First-principles data

Calculations on gaseous SeCl(NH2) (name: amidochloroselenium) with binary-encounter-Bethe (BEB) theory on Hartree-Fock orbitals with an ωB97M-V threshold (remark: not checked against measurements) yield a peak total electron-impact ionization cross section of 9.64 Å² and an electron energy at the peak of the ionization cross section of 68 eV.
With r2SCAN+rVV10, we obtain for MoCl5 adsorbed on W(110), with half a layer of O in threefold hollows (2×1) (coverage 0.88 per nm², intact) (remark: at best metastable, as a reacted form is lower in r2SCAN+rVV10) a net Bader charge on the adsorbate of -0.66 e, a work function change on adsorption of 0.40 eV and a magnitude of the adsorbate's Hirshfeld spin moment of 2.01 μB.
Calculations on CH2C(C)O adsorbed on the Ru(10-15) surface with r2SCAN+rVV10//rev-vdW-DF2 (remark: the same calculation in rev-vdW-DF2 missed its lab check) yield a formation energy (against CH4(g), H2O(g) and H2(g)) of 2.19 eV.
With RPBE-D3//r2SCAN+rVV10, we obtain for atomic O adsorbed on bare β-Ga2O3(010) (coverage 0.73 per nm²) (remark: not checked against measurements; its spin isn't that in which it was relaxed; the gap nearly closes, so it's sensitive to the cell and method; the surface is metastable, as it has a lower form) an adsorption energy (negative if bound) of -2.83 eV and an adsorption energy (against half a free O2 molecule) of 0.07 eV.